When NaMgBO3 in P-1 is calculated with DFT-LDA, the theoretical band gap is 4.29 eV.
We ran HSE06 hybrid DFT on half-Heusler HfPtGe (uniaxial strain ∥ [001]: +2.4%) and found that its theoretical band gap is 1.41 eV.
We ran HSE06 hybrid DFT on rhombohedral cobalt nickel germanide (CoNiGe4) in R-3m, no. 166 (P = 2.5 GPa) and found that its theoretical band gap is 0.00 eV.
When rhombohedral MgZn3S2Se2 in R3m, no. 160 (uniaxial strain ∥ [0001]: -0.5%) is calculated with evGW0@r2SCAN, the theoretical band gap is 3.12 eV.
When CdSiPAs in I212121 is calculated with WC, the theoretical band gap is 1.08 eV.
When cubic gold copper antimonide (AuCu4Sb) in F-43m, no. 216 is calculated with DFT-LDA, the theoretical band gap is 0.00 eV.
We ran HSE06 hybrid DFT on tetragonal francium rubidium hydride (Fr2RbH3) in I4/mmm, no. 139 ((100) plane strained biaxially by -1%) and found that its theoretical band gap is 3.04 eV.
When orthorhombic ZrSc2Pt3Pd3In3 in Imm2, no. 44 is calculated with HISS, the theoretical band gap is 0.00 eV.
We ran HSE06 hybrid DFT on rhombohedral InAl3PSb3 in R3m, no. 160 and found that its theoretical band gap is 1.18 eV.
When tetragonal Al2AsSb in I-42d, no. 122 is calculated with DD-r2SCANH, the theoretical band gap is 1.94 eV.
When rhombohedral strontium cadmium oxide (SrCdO2) in R-3m, no. 166 is calculated with GGA-PBEsol, the theoretical band gap is 1.72 eV.
When Ar (fcc, Fm-3m) is measured, the band gap is 14.19 eV. We ran HSE06+D3 on cubic argon in Pm-3n, no. 223 and found that its theoretical band gap is 9.96 eV.